First-principles data

scalar-relativistic ωB97M-V run on N–Lu pair (neutral atoms, isolated), lowest electronic state found, relative to the separated-atom limit (remark: not checked against measurements) finished: pair interaction energy at an interatomic distance of 0.2 Å = 7934.8 eV, pair interaction energy at an interatomic distance of 0.25 Å = 4821.5 eV, pair interaction energy at an interatomic distance of 0.3 Å = 3133.9 eV, pair interaction energy at an interatomic distance of 0.35 Å = 2106.0 eV, pair interaction energy at an interatomic distance of 0.4 Å = 1449.3 eV, pair interaction energy at an interatomic distance of 0.45 Å = 1024.1 eV
scalar-relativistic MP2 run on an isolated pair of neutral Zr and Bi atoms, lowest electronic state found, relative to the separate atoms (remark: not checked against measurements; lacks spin-orbit coupling, which matters here) finished: pair interaction energy at an interatomic distance of 1.1 Å = 197.9 eV, pair interaction energy at an interatomic distance of 1.2 Å = 133.3 eV, pair interaction energy at an interatomic distance of 1.3 Å = 90.47 eV, pair interaction energy at an interatomic distance of 1.4 Å = 61.37 eV, pair interaction energy at an interatomic distance of 1.5 Å = 41.54 eV, pair interaction energy at an interatomic distance of 1.6 Å = 28.03 eV
scalar-relativistic MP2 run on B–V pair (neutral atoms, isolated), lowest electronic state found, relative to the separated-atom limit (remark: not checked against measurements) finished: pair interaction energy at an interatomic distance of 1.6 Å = -2.206 eV
scalar-relativistic Hartree-Fock run on Xe–Ir pair (neutral atoms, isolated), lowest electronic state found, relative to the separated-atom limit (remark: not checked against measurements; lacks spin-orbit coupling, which matters here) finished: pair interaction energy at an interatomic distance of 2 Å = 6.082 eV, pair interaction energy at an interatomic distance of 2.2 Å = 3.328 eV, pair interaction energy at an interatomic distance of 2.4 Å = 1.828 eV, pair interaction energy at an interatomic distance of 2.6 Å = 1.075 eV, pair interaction energy at an interatomic distance of 2.8 Å = 0.721 eV
scalar-relativistic Hartree-Fock run on Te–Tl pair (neutral atoms, isolated), lowest electronic state found, relative to the separated-atom limit (remark: not checked against measurements) finished: pair interaction energy at an interatomic distance of 0.4 Å = 9019.3 eV, pair interaction energy at an interatomic distance of 0.45 Å = 6333.5 eV, pair interaction energy at an interatomic distance of 0.5 Å = 4608.9 eV, pair interaction energy at an interatomic distance of 0.6 Å = 2606.3 eV, pair interaction energy at an interatomic distance of 0.7 Å = 1522.6 eV, pair interaction energy at an interatomic distance of 0.8 Å = 924.3 eV
scalar-relativistic ωB97M-V run on an isolated pair of neutral Lu and W atoms, lowest electronic state found, relative to the separate atoms (remark: not checked against measurements; lacks spin-orbit coupling, which matters here) finished: pair interaction energy at an interatomic distance of 1.1 Å = 154.6 eV, pair interaction energy at an interatomic distance of 1.2 Å = 94.66 eV, pair interaction energy at an interatomic distance of 1.3 Å = 58.43 eV, pair interaction energy at an interatomic distance of 1.4 Å = 35.63 eV, pair interaction energy at an interatomic distance of 1.5 Å = 21.41 eV, pair interaction energy at an interatomic distance of 1.6 Å = 12.70 eV
scalar-relativistic Hartree-Fock run on Ga–Zr pair (neutral atoms, isolated), lowest electronic state found, relative to the separated-atom limit (remark: not checked against measurements) finished: pair interaction energy at an interatomic distance of 0.7 Å = 592.7 eV, pair interaction energy at an interatomic distance of 0.8 Å = 350.9 eV, pair interaction energy at an interatomic distance of 0.9 Å = 220.2 eV, pair interaction energy at an interatomic distance of 1 Å = 143.6 eV, pair interaction energy at an interatomic distance of 1.1 Å = 95.61 eV, pair interaction energy at an interatomic distance of 1.2 Å = 64.11 eV
scalar-relativistic Hartree-Fock run on an isolated pair of neutral Ca and Xe atoms, lowest electronic state found, relative to the separate atoms (remark: not checked against measurements) finished: pair interaction energy at an interatomic distance of 2 Å = 9.583 eV, pair interaction energy at an interatomic distance of 2.2 Å = 5.437 eV, pair interaction energy at an interatomic distance of 2.4 Å = 3.171 eV, pair interaction energy at an interatomic distance of 2.6 Å = 1.938 eV, pair interaction energy at an interatomic distance of 2.8 Å = 1.257 eV, pair interaction energy at an interatomic distance of 3 Å = 0.864 eV
scalar-relativistic Hartree-Fock run on Te–La pair (neutral atoms, isolated), lowest electronic state found, relative to the separated-atom limit (remark: not checked against measurements) finished: pair interaction energy at an interatomic distance of 0.8 Å = 804.1 eV, pair interaction energy at an interatomic distance of 0.9 Å = 518.0 eV, pair interaction energy at an interatomic distance of 1 Å = 340.7 eV, pair interaction energy at an interatomic distance of 1.1 Å = 231.6 eV, pair interaction energy at an interatomic distance of 1.2 Å = 161.9 eV, pair interaction energy at an interatomic distance of 1.3 Å = 114.7 eV
scalar-relativistic CCSD(T) run on Rb–Cs pair (neutral atoms, isolated), lowest electronic state found, relative to the separated-atom limit (remark: not checked against measurements) finished: pair interaction energy at an interatomic distance of 2.6 Å = 1.974 eV, pair interaction energy at an interatomic distance of 2.8 Å = 1.059 eV, pair interaction energy at an interatomic distance of 3 Å = 0.525 eV, pair interaction energy at an interatomic distance of 3.25 Å = 0.126 eV, pair interaction energy at an interatomic distance of 3.5 Å = -0.123 eV, pair interaction energy at an interatomic distance of 3.75 Å = -0.254 eV
scalar-relativistic LDA run on He–Mn pair (neutral atoms, isolated), lowest electronic state found, relative to the separated-atom limit (remark: not checked against measurements) finished: pair interaction energy at an interatomic distance of 1.2 Å = 4.525 eV, pair interaction energy at an interatomic distance of 1.3 Å = 3.221 eV, pair interaction energy at an interatomic distance of 1.4 Å = 2.170 eV, pair interaction energy at an interatomic distance of 1.5 Å = 1.523 eV, pair interaction energy at an interatomic distance of 1.6 Å = 1.117 eV, pair interaction energy at an interatomic distance of 1.8 Å = 0.672 eV
scalar-relativistic CCSD(T) run on an isolated pair of neutral B and Cl atoms, lowest electronic state found, relative to the separate atoms (remark: not checked against measurements) finished: pair interaction energy at an interatomic distance of 0.07 Å = 10971.6 eV, pair interaction energy at an interatomic distance of 0.1 Å = 6510.5 eV, pair interaction energy at an interatomic distance of 0.125 Å = 4585.9 eV, pair interaction energy at an interatomic distance of 0.15 Å = 3403.4 eV, pair interaction energy at an interatomic distance of 0.2 Å = 2077.7 eV, pair interaction energy at an interatomic distance of 0.25 Å = 1363.0 eV
scalar-relativistic CCSD(T) run on F–I pair (neutral atoms, isolated), lowest electronic state found, relative to the separated-atom limit (remark: not checked against measurements) finished: pair interaction energy at an interatomic distance of 1.8 Å = -2.800 eV
scalar-relativistic ωB97M-V run on an isolated pair of neutral Mo and Pt atoms, lowest electronic state found, relative to the separate atoms (remark: not checked against measurements; lacks spin-orbit coupling, which matters here) finished: pair interaction energy at an interatomic distance of 1.8 Å = 2.165 eV, pair interaction energy at an interatomic distance of 2 Å = -1.243 eV, pair interaction energy at an interatomic distance of 2.2 Å = -2.207 eV
scalar-relativistic CCSD(T) run on an isolated pair of neutral Ar and Te atoms, lowest electronic state found, relative to the separate atoms (remark: not checked against measurements) finished: pair interaction energy at an interatomic distance of 2.6 Å = 0.990 eV, pair interaction energy at an interatomic distance of 2.8 Å = 0.512 eV, pair interaction energy at an interatomic distance of 3 Å = 0.252 eV, pair interaction energy at an interatomic distance of 3.25 Å = 0.090 eV, pair interaction energy at an interatomic distance of 3.5 Å = 0.020 eV
scalar-relativistic r2SCAN run on Na–Zn pair (neutral atoms, isolated), lowest electronic state found, relative to the separated-atom limit (remark: not checked against measurements) finished: pair interaction energy at an interatomic distance of 0.45 Å = 892.8 eV, pair interaction energy at an interatomic distance of 0.5 Å = 656.0 eV, pair interaction energy at an interatomic distance of 0.6 Å = 377.2 eV, pair interaction energy at an interatomic distance of 0.7 Å = 231.7 eV, pair interaction energy at an interatomic distance of 0.8 Å = 143.0 eV, pair interaction energy at an interatomic distance of 0.9 Å = 87.18 eV